Computed values

We ran r²SCAN on the (10$\bar{1}$0) surface of Zr$_{2}$RuAl$_{3}$ (P6$_{3}$/mmc) (terminated by Zr$_{2}$Al over 2 Al) and found that its out-of-plane displacement of outer aluminum atoms (positive away from the slab centre) is 0.06 Å and its out-of-plane displacement of outer zirconium atoms (positive away from the slab centre) is -0.15 Å.
When the (001) surface of BaSn$_{2}$S$_{5}$ (Pccn) (terminated by Ba over 3 S) is calculated with r²SCAN+rVV10, the out-of-plane displacement of outer barium atoms (positive away from the slab centre) is -0.49 Å.
When the (01$\bar{1}$1) surface of Fe$_{2}$ScF$_{9}$ (P$\bar{3}$m1) (terminated by a half-occupied layer of F over Fe$_{2}$ScF$_{6}$) is calculated with r²SCAN+U, the out-of-plane displacement of outer fluorine atoms (positive away from the slab centre) is -0.03 Å.
We ran r²SCAN+rVV10 on the (10-14) surface plane of rhombohedral SbSiTe3 (R-3, #148) (terminated by Te over Te, Sb and Si) and found that its out-of-plane displacement of outer tellurium atoms (positive away from the slab centre) is -0.03 Å.
We ran r²SCAN on the (01-12) surface of Y2Co17 (R-3m) (ending in half a plane of Co over YCo) and found that its out-of-plane displacement of outer cobalt atoms (positive away from the slab centre) is -0.07 Å.
When the (111) surface of CsC$_{2}$O$_{2}$ (C2/m) (terminated by O over C) is calculated with r²SCAN, the out-of-plane displacement of outer oxygen atoms (positive away from the slab centre) is -0.21 Å.
When the (100) surface of PbPo (Fm$\bar{3}$m) (terminated by PbPo over PbPo) is calculated with r²SCAN+rVV10, the out-of-plane displacement of outer lead atoms (positive away from the slab centre) is -0.21 Å and the out-of-plane displacement of outer polonium atoms (positive away from the slab centre) is 0.06 Å.
We ran r²SCAN on the (100) surface of Ca5Pt3 (I4/mcm) (ending in Ca over Pt) and found that its out-of-plane displacement of outer calcium atoms (positive away from the slab centre) is -0.03 Å.
When the (111) surface of FeIr$_{3}$ (Pm$\bar{3}$m) (terminated by FeIr$_{3}$ over FeIr$_{3}$) is calculated with r²SCAN, the out-of-plane displacement of outer iridium atoms (positive away from the slab centre) is -0.05 Å and the out-of-plane displacement of outer iron atoms (positive away from the slab centre) is -0.07 Å.
When the (10$\bar{1}$) surface of Sr$_{3}$IrO$_{6}$ (P2$_{1}$/c) (terminated by O over O and O) is calculated with r²SCAN, the out-of-plane displacement of outer oxygen atoms (positive away from the slab centre) is -0.31 Å.
When the (112) surface of NbGa2Al (I-4m2) (ending in NbGa2Al over NbGa2Al) is calculated with r²SCAN, the out-of-plane displacement of outer niobium atoms (positive away from the slab centre) is -0.09 Å and the out-of-plane displacement of outer aluminum atoms (positive away from the slab centre) is 0.01 Å.
When the (111) surface of K$_{2}$PdCl$_{4}$ (P4/mmm) (terminated by Cl over K$_{2}$PdCl$_{2}$) is calculated with r²SCAN+rVV10, the out-of-plane displacement of outer chlorine atoms (positive away from the slab centre) is -0.06 Å.
We ran r²SCAN on the (100) surface of Ba$_{2}$PdGa$_{10}$ (I4/mmm) (terminated by Ba$_{2}$PdGa$_{10}$ over Ba$_{2}$PdGa$_{10}$) and found that its out-of-plane displacement of outer palladium atoms (positive away from the slab centre) is -0.17 Å and its out-of-plane displacement of outer barium atoms (positive away from the slab centre) is 0.13 Å.
We ran r²SCAN on the (001) surface of La3Au4Zn4 (Immm) (ending in Au over 2 Zn) and found that its out-of-plane displacement of outer gold atoms (positive away from the slab centre) is -0.32 Å.
We ran r²SCAN on the (111) surface of Heusler Fe$_{2}$VSi (terminated by a half-occupied layer of V over Fe) and found that its out-of-plane displacement of outer vanadium atoms (positive away from the slab centre) is -0.12 Å.
We ran r²SCAN+U+rVV10 on the (10$\bar{1}$4) surface of molysite (FeCl$_{3}$) (R$\bar{3}$) (terminated by Cl over FeCl$_{2}$) and found that its out-of-plane displacement of outer chlorine atoms (positive away from the slab centre) is -0.05 Å.